{"formula": "rhombohedral Zr2VZn3", "sg": "R-3m, No. 166", "xc": "DFT-PBE", "density ρ [g/cm3]": 6.989, "average nearest-neighbor distance ⟨dNN⟩ [angstrom]": 2.750, "lattice constant a [angstrom]": 5.187, "cell parameter along the c axis [angstrom]": 13.14, "mean V–neighbor distance (6 nearest neighbors) [angstrom]": 2.653, "mean Zn–neighbor distance (6 nearest neighbors) [angstrom]": 2.613}
{"formula": "CsPbBr2Cl", "sg": "P4/mmm", "xc": "DFT-PBE", "density ρ [g/cm3]": 4.298, "average nearest-neighbor distance ⟨dNN⟩ [angstrom]": 3.175, "lattice constant a [angstrom]": 6.019, "cell parameter along the c axis [angstrom]": 5.710, "mean Br–neighbor distance (2 nearest neighbors) [angstrom]": 3.009, "mean Cl–neighbor distance (2 nearest neighbors) [angstrom]": 2.855}
{"formula": "trigonal Ta2Nb3Mo", "sg": "P-3m1, No. 164", "xc": "DFT-PBEsol", "density ρ [g/cm3]": 11.93, "average nearest-neighbor distance ⟨dNN⟩ [angstrom]": 2.784, "lattice constant a [angstrom]": 4.605, "cell parameter along the c axis [angstrom]": 5.583, "mean Ta–neighbor distance (8 nearest neighbors) [angstrom]": 2.816, "mean Mo–neighbor distance (8 nearest neighbors) [angstrom]": 2.800}
{"formula": "ScAlIn2O6", "sg": "R3", "xc": "DFT-PBEsol", "density ρ [g/cm3]": 5.841, "average nearest-neighbor distance ⟨dNN⟩ [angstrom]": 1.988, "lattice constant a [angstrom]": 5.290, "cell parameter along the c axis [angstrom]": 13.99, "mean In–neighbor distance (6 nearest neighbors) [angstrom]": 2.187, "mean Al–neighbor distance (6 nearest neighbors) [angstrom]": 1.950}
{"formula": "monoclinic Ga4S3Te3", "sg": "Cm, No. 8", "xc": "PBE+D3(BJ)", "density ρ [g/cm3]": 5.525, "average nearest-neighbor distance ⟨dNN⟩ [angstrom]": 2.547, "lattice constant a [angstrom]": 15.43, "length of lattice vector b [angstrom]": 3.753, "cell parameter along the c axis [angstrom]": 7.924, "conventional unit-cell parameter β [°]": 96.71}
{"formula": "K3Ag6Nb2PS12", "sg": "I222", "xc": "DFT-PBE", "density ρ [g/cm3]": 3.782, "average nearest-neighbor distance ⟨dNN⟩ [angstrom]": 2.431, "lattice constant a [angstrom]": 6.666, "length of lattice vector b [angstrom]": 9.016, "cell parameter along the c axis [angstrom]": 19.96, "mean P–neighbor distance (4 nearest neighbors) [angstrom]": 2.073}
{"formula": "triclinic Sn4Se7S", "sg": "P1, No. 1", "xc": "DFT-PBEsol", "density ρ [g/cm3]": 4.890, "average nearest-neighbor distance ⟨dNN⟩ [angstrom]": 2.518, "lattice constant a [angstrom]": 6.709, "length of lattice vector b [angstrom]": 6.739, "cell parameter along the c axis [angstrom]": 8.229, "mean S–neighbor distance (2 nearest neighbors) [angstrom]": 2.425}
{"formula": "Na4ZnCdS4", "sg": "I222", "xc": "DFT-PBEsol", "density ρ [g/cm3]": 2.989, "average nearest-neighbor distance ⟨dNN⟩ [angstrom]": 2.531, "lattice constant a [angstrom]": 6.181, "length of lattice vector b [angstrom]": 6.568, "cell parameter along the c axis [angstrom]": 10.89, "mean Zn–neighbor distance (4 nearest neighbors) [angstrom]": 2.366}